DFT-PBEsol run on PdNi11Nb2Ca2 (I4/mmm, No. 139) finished: electronic DOS in a window of about ±0.4 eV centered on the Fermi energy = 0.854 states/eV per atom